First-principles data

When Ti2MnFeRuCu (P4mm) is calculated with r2SCAN meta-GGA (remark: the magnetic order is undecided), the net magnetic moment is 0.0 μB per atom.

When Al2CrS4 (Fd-3m) is calculated with r2SCAN meta-GGA, the net magnetic moment is 0.6 μB per atom.

We ran r²SCAN+rVV10 on Pb5O4 (Pmmn) and found that its net magnetic moment is 0.0 μB per atom.

We ran r2SCAN meta-GGA on Ba5LaRu2Nb8O30 (P4/m) and found that its net magnetic moment is 0.0 μB per atom.

When NaCdP (P4/nmm) is calculated with r2SCAN meta-GGA, the net magnetic moment is 0.0 μB per atom.

When MnSi2B2O8 (P321) is calculated with r²SCAN+U (remark: the magnetic order is undecided), the net magnetic moment is 0.0 μB per atom.

When TlNbF6 (Fm-3m) is calculated with r2SCAN meta-GGA, the net magnetic moment is 0.0 μB per atom.

We ran r²SCAN+rVV10 on BiOS (P-1) and found that its net magnetic moment is 0.0 μB per atom.

When Mg3InN3 (Pnma) is calculated with r2SCAN meta-GGA, the net magnetic moment is 0.0 μB per atom.

When Zn5Co2O8 (Cm) is calculated with r²SCAN+U, the net magnetic moment is 0.0 μB per atom.

When Pd8Si (Pbcm) is calculated with r2SCAN meta-GGA, the net magnetic moment is 0.0 μB per atom.

We ran r2SCAN meta-GGA on Au2Ga (Pnma) and found that its net magnetic moment is 0.0 μB per atom.

When Ge2O3(TeO3) (P31m) is calculated with r2SCAN meta-GGA, the net magnetic moment is 0.0 μB per atom.

When MgNi4Al6SiO16 (I-42d) is calculated with r2SCAN meta-GGA, the net magnetic moment is 0.0 μB per atom.

We ran r²SCAN+rVV10 on ZrTaV2Se6 (P63) and found that its net magnetic moment is 0.0 μB per atom.

When ZnSc2S4 (Imma) is calculated with r2SCAN meta-GGA, the net magnetic moment is 0.0 μB per atom.

We ran r²SCAN+U on CoFe4In3O12 (P63/mmc) (remark: the magnetic order is undecided) and found that its net magnetic moment is 0.0 μB per atom.

When CaZr5C3 (C2/m) is calculated with r2SCAN meta-GGA (remark: the magnetic order is undecided), the net magnetic moment is 0.0 μB per atom.

We ran r2SCAN meta-GGA on RhOCl (P63mc) and found that its net magnetic moment is 0.0 μB per atom.

We ran r2SCAN meta-GGA on CdHf2O5 (Cmcm) and found that its net magnetic moment is 0.0 μB per atom.

When Sr3NiO5 (P2_1/m) is calculated with r²SCAN+U, the net magnetic moment is 0.0 μB per atom.

We ran r2SCAN meta-GGA on ScMnAl2Si2 (P6_3/mmc) and found that its net magnetic moment is 0.0 μB per atom.

When SrSn2Sb2As4 (P-3m1) is calculated with DFT (PBEsol), the net magnetic moment is 0.0 μB per atom.

When P3N5 (P21/c) is calculated with r2SCAN meta-GGA, the net magnetic moment is 0.0 μB per atom.